Relaxed structures from a DFT study of an O vacancy near the interface of orthorhombic Hf0.5Zr0.5O2(100) on amorphous Al2O3

They can include metastable forms and reference structures, such as a clean host or a free molecule. Learned potentials proposed many of the starting structures, and made any amorphous part.

A periodic cell (Al108Hf50O361Zr50), relaxed in HSE06:
569
Lattice="11.3553 11.343 0 -11.2586 11.343 0 0 0 24.4208" pbc="T T T"
O 7.161 15.294 0.05
O -7.689 8.177 0.118
O 3.638 8.199 0.114
O -3.773 8.672 0.103
O 7.55 8.68 0.1
O -6.825 10.782 0.094
O -5.052 12.947 0.101
O 6.224 12.932 0.081
O -4.147 15.317 0.061
O 1.396 3.406 0.175
O -2.681 6.101 0.171
O 1.436 14.737 0.16
O 4.755 15.837 0.234
O -6.555 15.85 0.241
O -2.624 17.454 0.17
O -1.245 10.079 0.386
O 10.086 10.075 0.387
O -0.174 6.461 0.519
O -9.495 10.995 0.515
O 1.747 10.988 0.546
O -2.293 13.535 0.483
O 9.028 13.525 0.49
O -0.116 17.802 0.514
Zr -4.897 11.117 0.945
Zr 6.441 11.123 0.943
Zr -2.436 4.247 1.147
Zr 4.153 6.402 1.059
Zr -9.342 12.989 1.132
Zr 1.964 12.99 1.128
Zr -2.386 15.597 1.146
Zr 4.197 17.729 1.054
Zr -0.215 8.322 1.218
Zr -0.153 19.657 1.222
Hf 1.081 5.076 1.423
Hf 3.199 9.75 1.418
Hf 1.131 16.407 1.412
Hf -3.751 7.213 1.504
Hf -8.059 9.736 1.46
Hf -1.392 11.967 1.546
Hf 9.931 11.967 1.546
Hf -5.721 14.392 1.467
Hf 5.595 14.391 1.464
Hf -3.697 18.567 1.5
O -7.479 13.18 1.806
O 3.836 13.173 1.805
O 8.165 10.964 1.944
O -3.155 10.968 1.962
O -0.656 4.054 2.076
O 1.527 8.596 2.066
O -0.607 15.398 2.075
O 1.584 19.959 2.072
O -5.378 6.191 2.238
O 5.928 6.223 2.255
O 5.042 10.277 2.272
O -1.857 7.928 2.419
O -1.809 19.277 2.417
O 0.423 1.153 2.487
O 2.805 5.66 2.524
O -6.22 10.224 2.463
O 0.458 12.499 2.485
O 2.847 16.993 2.519
O -3.953 14.768 2.565
O 7.358 14.764 2.562
O -7.452 8.01 2.736
O 3.855 8.03 2.737
O -5.207 12.573 2.712
O 6.118 12.565 2.708
O 1.628 3.417 2.793
O -2.938 5.674 2.798
O 1.68 14.748 2.781
O -2.891 17.022 2.793
O -0.754 10.299 2.869
O -0.703 21.648 2.874
O 0.386 6.409 3.105
O -4.205 8.556 3.098
O 7.088 8.598 3.073
O -8.656 10.957 3.115
O 2.643 10.959 3.104
O 0.433 17.764 3.092
O -1.863 13.131 3.205
O 9.449 13.127 3.205
O -6.374 15.314 3.214
O 4.934 15.302 3.21
Zr -2.512 9.66 3.704
Zr 8.806 9.661 3.71
Zr -6.91 11.982 3.728
Zr 4.387 11.987 3.692
Zr -0.157 2.898 3.779
Zr 2.114 7.436 3.786
Zr -0.107 14.238 3.773
Zr 2.162 18.778 3.785
Zr -4.712 5.135 3.862
Zr -4.657 16.472 3.857
Hf 3.077 4.093 4.117
Hf -1.418 6.372 4.076
Hf 5.338 8.609 4.081
Hf -5.976 8.654 4.087
Hf -10.498 10.902 4.102
Hf 0.804 10.903 4.094
Hf -3.696 13.189 4.078
Hf 7.615 13.194 4.078
Hf 3.127 15.434 4.111
Hf -1.366 17.712 4.074
O -3.567 11.124 4.633
O 7.753 11.129 4.625
O -8.059 13.376 4.632
O 3.253 13.371 4.621
O -1.283 4.346 4.671
O -5.845 6.623 4.707
O 5.468 6.621 4.72
O 0.966 8.872 4.653
O -1.234 15.688 4.666
O 1.011 20.211 4.653
O 4.723 10.376 5.04
O 0.16 1.288 5.122
O 2.423 5.833 5.125
O -2.08 8.108 5.086
O -6.606 10.395 5.116
O 0.21 12.631 5.12
O 2.471 17.176 5.12
O -2.032 19.447 5.08
O -4.314 14.882 5.182
O 6.994 14.884 5.183
O 1.326 3.551 5.415
O -3.2 5.834 5.382
O -7.739 8.127 5.384
O 3.57 8.118 5.39
O -0.914 10.374 5.444
O -5.44 12.642 5.381
O 5.867 12.639 5.374
O 1.378 14.893 5.406
O -3.152 17.175 5.379
O -0.866 21.714 5.446
O -0.167 6.583 5.811
O -4.667 8.868 5.797
O 6.648 8.861 5.788
O -9.2 11.1 5.829
O 2.119 11.102 5.818
O -2.402 13.381 5.822
O 8.907 13.384 5.824
O -6.901 15.65 5.843
O 4.407 15.649 5.836
O -0.117 17.924 5.806
Zr -2.553 4.089 6.415
Zr 4.231 6.362 6.42
Zr -0.294 8.635 6.404
Zr -4.79 10.902 6.393
Zr 6.518 10.897 6.372
Zr -9.3 13.133 6.408
Zr 2.009 13.133 6.401
Zr -2.504 15.429 6.412
Zr 4.284 17.71 6.407
Zr -0.241 19.976 6.405
Hf 0.966 5.149 6.727
Hf -3.538 7.426 6.714
Hf -8.042 9.701 6.744
Hf 3.257 9.695 6.732
Hf -1.273 11.962 6.724
Hf 10.031 11.962 6.725
Hf -5.76 14.22 6.748
Hf 5.549 14.217 6.743
Hf 1.019 16.49 6.723
Hf -3.488 18.765 6.713
O -0.723 3.999 7.311
O -5.223 6.274 7.259
O 6.084 6.276 7.263
O 1.539 8.604 7.305
O -2.988 10.838 7.319
O 8.315 10.836 7.311
O -7.473 13.074 7.311
O 3.834 13.075 7.303
O -0.672 15.34 7.305
O 1.587 19.947 7.305
O 0.46 1.118 7.728
O 2.733 5.673 7.71
O 0.513 12.461 7.723
O 2.785 17.018 7.704
O -1.776 7.959 7.761
O -6.252 10.212 7.794
O 5.046 10.215 7.76
O -3.991 14.761 7.754
O 7.317 14.76 7.758
O -1.728 19.301 7.757
O -2.853 5.679 7.991
O -7.405 7.963 8.006
O 3.901 7.96 8.009
O -0.658 10.209 8.038
O -5.113 12.502 8.045
O 6.194 12.5 8.041
O -2.803 17.02 7.988
O -0.612 21.552 8.039
O 1.615 3.396 8.062
O 1.665 14.741 8.055
O 7.175 8.531 8.445
O 0.439 17.648 8.446
O 0.39 6.305 8.452
O -4.13 8.529 8.45
O -8.608 10.822 8.498
O 2.698 10.817 8.491
O -1.842 13.123 8.48
O 9.462 13.12 8.482
O -6.349 15.336 8.491
O 4.959 15.334 8.485
Zr -4.672 5.16 9.014
Zr 2.13 7.384 9.015
Zr 4.444 11.922 9.041
Zr -0.139 14.209 9.048
Zr -4.62 16.502 9.013
Zr 2.18 18.728 9.01
Zr -0.191 2.865 9.052
Zr -2.453 9.714 9.084
Zr 8.852 9.715 9.081
Zr -6.862 11.925 9.052
Hf -10.473 10.814 9.299
Hf 0.837 10.813 9.297
Hf 3.11 4.001 9.374
Hf -1.414 6.391 9.357
Hf -5.911 8.576 9.408
Hf 5.396 8.57 9.404
Hf -3.639 13.192 9.42
Hf 7.663 13.193 9.419
Hf 3.161 15.345 9.367
Hf -1.363 17.735 9.353
O -5.915 6.539 9.832
O 5.393 6.538 9.835
O 0.952 8.812 9.928
O 3.263 13.311 9.943
O 1 20.156 9.925
O -1.218 4.37 10.004
O -3.576 11.172 9.983
O 7.731 11.173 9.98
O -8.043 13.313 9.954
O -1.166 15.714 10
O 2.467 5.733 10.241
O 2.514 17.077 10.236
O 0.213 1.194 10.296
O 0.264 12.536 10.291
O -4.207 14.936 10.334
O 7.089 14.935 10.344
O -1.995 8.118 10.417
O -1.947 19.462 10.411
O -3.228 5.885 10.549
O -6.551 10.334 10.509
O 4.759 10.331 10.496
O -3.178 17.23 10.546
O -0.985 10.434 10.635
O 10.321 10.435 10.635
O 1.321 3.481 10.727
O -7.767 8.061 10.667
O 3.539 8.06 10.668
O -5.506 12.693 10.726
O 5.8 12.689 10.721
O 1.371 14.823 10.72
O -4.512 8.899 11.006
O 6.796 8.899 11.003
O -0.173 6.616 11.18
O -9.183 10.927 11.195
O 2.128 10.927 11.193
O -2.352 13.369 11.162
O 8.952 13.369 11.165
O -6.883 15.578 11.238
O 4.423 15.58 11.229
O -0.124 17.96 11.174
Zr -9.381 12.9 11.533
Zr 1.93 12.901 11.527
Zr 4.108 6.278 11.642
Zr 4.157 17.621 11.639
Zr -0.191 20.101 11.65
Zr -2.677 4.16 11.657
Zr -0.238 8.757 11.652
Zr -4.785 10.859 11.705
Zr 6.521 10.86 11.701
Zr -2.629 15.503 11.653
Hf 0.801 5.053 11.896
Hf 0.851 16.398 11.887
Hf -3.426 7.417 11.966
Hf -3.378 18.76 11.962
Hf -7.913 9.537 12.121
Hf 3.397 9.537 12.12
Hf -1.246 11.956 12.178
Hf 10.059 11.955 12.18
Hf -5.941 14.066 12.24
Hf 5.378 14.072 12.227
O -5.4 6.845 12.343
O 5.907 6.846 12.342
O -0.855 4.127 12.663
O 2.355 5.933 12.731
O -2.862 10.688 12.716
O 8.443 10.684 12.714
O -0.805 15.472 12.655
O 2.403 17.277 12.727
O 1.511 8.54 12.792
O -7.853 13.32 12.779
O 3.462 13.328 12.764
O 1.557 19.882 12.791
O 0.387 1.647 12.928
O 0.437 12.991 12.922
O -4.16 14.718 12.96
O 7.153 14.723 12.967
O -2.991 5.707 13.104
O -1.626 8.089 13.128
O -0.181 10.357 13.111
O -2.946 17.049 13.097
O -1.581 19.429 13.121
O -0.135 21.699 13.111
O -6.1 9.789 13.182
O 5.209 9.791 13.177
O -5.161 12.248 13.219
O 6.15 12.252 13.215
O -7.488 7.704 13.435
O 3.819 7.706 13.434
O -3.916 8.262 13.829
O 7.391 8.254 13.832
O -1.875 1.974 13.909
O 1.362 3.883 13.912
Al -5.676 7.806 13.893
Al 5.629 7.805 13.894
O -8.435 10.438 13.907
O 2.877 10.439 13.906
O -1.828 13.32 13.903
Al -0.291 14.329 13.943
O 1.412 15.226 13.905
Al -0.338 2.984 13.952
Al 2.159 18.507 14.049
Al 2.112 7.163 14.053
Al -2.633 9.511 14.084
Al 8.672 9.508 14.083
O 4.457 15.148 14.14
Al 2.876 2.902 14.205
Al 1.205 9.915 14.197
Al 2.933 14.255 14.189
O -6.856 15.136 14.156
Al 1.249 21.258 14.201
Al -3.339 14.07 14.36
Al 7.973 14.072 14.366
O 0.311 6.378 14.475
O 0.36 17.721 14.467
Al -1.128 7.363 14.741
Al -3.579 17.086 14.745
Al -1.083 18.7 14.734
Al -3.62 5.739 14.754
O -5.372 6.082 14.796
O 5.926 6.08 14.793
Al -4.862 11.668 14.848
Al 6.446 11.673 14.845
Al -7.096 9.943 15.019
Al 4.213 9.948 15.021
Al 4.47 5.176 15.209
Al 4.523 16.523 15.203
O 1.59 8.429 15.292
O -3.53 10.548 15.271
O 7.773 10.547 15.267
O 1.636 19.769 15.291
O -3.201 4.137 15.426
Al 0.963 4.97 15.411
O 2.755 5.822 15.356
O -1.269 9.061 15.398
O -3.163 15.484 15.41
Al 1.012 16.313 15.402
O 2.803 17.161 15.354
O -1.223 20.395 15.391
O -6.032 8.525 15.495
O 5.273 8.527 15.495
O -4.256 13.151 15.493
O 7.053 13.153 15.496
O 2.378 13.453 15.547
O -0.498 3.866 15.598
O -10.537 10.972 15.643
O 0.778 10.977 15.637
O -8.957 13.453 15.563
O -0.454 15.217 15.585
O -2.388 6.612 15.734
O -2.339 17.946 15.731
O -6.248 11.32 15.811
O 5.063 11.323 15.813
O -8.067 9.929 16.539
O 3.243 9.936 16.54
Al -9.631 12.249 16.526
Al 1.705 12.249 16.507
Al -0.291 9.969 16.588
Al -0.253 21.305 16.588
Al -1.929 3.969 16.677
Al -1.89 15.333 16.654
O 4.438 4.902 16.962
Al -5.185 8.15 17.004
Al 6.114 8.149 17.008
Al 2.209 8.643 16.955
Al -3.098 10.306 16.966
Al 8.195 10.302 16.965
O 4.491 16.243 16.955
Al 2.253 19.981 16.954
O 1.165 5.245 17.23
Al -3.93 13.336 17.189
Al 7.375 13.333 17.193
O 1.209 16.578 17.223
O -2.232 2.315 17.309
O -3.451 8.63 17.333
O 7.852 8.625 17.329
O -2.179 13.672 17.274
O -4.656 6.46 17.434
O -1.495 10.904 17.443
O 9.799 10.889 17.438
O -4.614 17.804 17.432
Al 2.918 5.672 17.493
Al -6.976 11.005 17.499
Al 4.338 11.005 17.508
Al 2.964 17.004 17.483
Al -2.746 6.882 17.672
O 0.514 12.726 17.747
Al -2.706 18.222 17.672
O 0.44 1.362 17.779
O 3.093 7.391 17.78
O 0.715 9.174 17.81
O -3.956 11.644 17.76
O 7.324 11.638 17.754
O 3.13 18.723 17.779
O 0.757 20.509 17.811
O -5.961 9.422 17.933
O 5.352 9.429 17.937
O -8.484 11.981 17.857
O 2.836 11.988 17.85
O -4.813 14.575 17.883
O 6.489 14.568 17.897
Al -5.324 16.207 17.916
Al 5.984 16.205 17.913
O -2.307 5.082 17.991
O -2.272 16.422 17.986
Al -1.15 12.545 18.203
O -0.98 7.165 18.265
Al 10.128 12.509 18.266
O -0.935 18.492 18.265
Al 0.212 5.869 18.601
Al 0.257 17.193 18.599
O 5.085 11.627 19.047
O -6.207 11.654 19.002
Al -9.627 12.431 19.183
Al 1.677 12.42 19.169
O 3.102 5.356 19.313
Al 0.046 8.354 19.314
O 3.145 16.681 19.305
Al 0.086 19.678 19.307
O 1.214 7.016 19.491
Al -4.38 11.454 19.471
Al 6.921 11.462 19.47
O 1.255 18.34 19.493
Al -6.315 9.214 19.616
Al 5.003 9.242 19.626
O -3.328 6.805 19.729
O 1.709 14.182 19.742
O -5.406 16.288 19.682
O 5.892 16.281 19.679
O -3.278 18.147 19.725
O -1.113 2.138 19.794
O 1.672 2.848 19.755
O -0.454 4.751 19.785
Al 3.057 7.261 19.772
O -8.091 9.197 19.845
O -1.085 13.446 19.77
O -0.417 16.068 19.774
Al 3.097 18.582 19.764
O -6.321 7.476 19.872
O 4.997 7.497 19.874
O 3.224 9.211 19.861
Al -2.267 5.145 19.962
O -10.783 11.186 19.994
O 0.504 11.184 19.976
O -2.517 11.51 20.044
O 8.852 11.541 19.969
Al -2.224 16.479 19.957
O -1.43 20.248 20.14
O -1.476 8.903 20.151
Al 3.089 15.213 20.246
O -3.2 3.713 20.318
Al 3.045 3.891 20.255
Al -5.004 6.456 20.348
Al 6.304 6.467 20.35
O -6.82 14.185 20.345
O 4.485 14.163 20.343
O -3.149 15.043 20.318
Al 0.084 3.218 20.423
O -4.914 10.025 20.364
O 6.427 10.031 20.377
Al -6.824 12.428 20.448
O -4.472 12.981 20.366
O 6.866 12.975 20.374
Al 0.117 14.531 20.409
O -8.503 11.886 20.512
O 2.775 11.891 20.504
Al 4.448 12.406 20.496
Al -4.995 14.73 20.489
Al 6.308 14.718 20.473
Al -2.68 13.314 20.639
Al 8.646 13.338 20.638
Al -1.077 10.598 20.666
Al 10.247 10.59 20.665
Al -9.254 10.239 20.75
Al 2.059 10.252 20.78
O 0.827 8.95 20.986
O 0.868 20.282 20.976
Al -2.348 19.037 21.145
Al -2.404 7.699 21.151
O -1.988 5.996 21.574
O -1.936 17.334 21.567
O 3.04 7.181 21.815
O 3.079 18.509 21.813
O 2.503 4.305 21.946
O 2.554 15.618 21.942
O -3.57 8.713 22.038
O 7.753 8.703 22.041
O -6.271 11.646 21.971
O 5.03 11.636 22.008
O 0.208 2.77 22.131
O -4.892 6.259 22.085
Al -5.004 10.302 22.116
Al 6.304 10.316 22.127
O 0.254 14.093 22.119
O -4.845 17.604 22.087
O -5.03 14.874 22.3
O 6.267 14.87 22.286
Al 0.265 8.119 22.415
O -8.527 10.094 22.421
O 2.794 10.112 22.445
O -1.034 10.565 22.418
O 10.279 10.568 22.416
O -2.533 13.412 22.407
O 8.774 13.411 22.408
O 0.52 17.69 22.449
Al 0.329 19.448 22.413
O 0.467 6.363 22.454
O -6.017 8.891 22.564
O 5.306 8.894 22.566
Al 2.177 17.229 22.649
Al 2.128 5.916 22.655
Al -7.719 8.548 22.808
Al 3.598 8.57 22.802
Al 1.783 2.988 22.924
O -1.446 7.987 22.908
Al 1.839 14.288 22.915
O -1.382 19.325 22.901
Al -4.717 7.782 23.116
Al 6.603 7.785 23.116
Al -7.631 11.484 23.11
Al -1.248 6.003 23.299
Al 3.765 11.424 23.309
Al -1.196 17.345 23.292
Al -1.131 2.472 23.424
Al -2.474 9.58 23.41
Al 8.849 9.577 23.404
O -3.899 10.864 23.404
O 7.431 10.872 23.392
O -8.537 12.949 23.395
O 2.771 12.91 23.421
Al -1.083 13.817 23.417
Al 7.319 13.838 23.382
Al -3.965 13.851 23.407
Al -5.203 16.335 23.417
Al 6.105 16.328 23.412
O -1.272 4.226 23.785
O 0.8 8.946 23.839
Al 0.218 10.684 23.819
O -1.224 15.57 23.78
O 0.862 20.282 23.834
Al 0.289 22.02 23.822
O -0.169 1.097 24.231
O -0.141 12.444 24.23
O -5.383 6.684 24.34
O 5.935 6.692 24.347
O 2.43 5.851 24.384
O 2.48 17.17 24.376
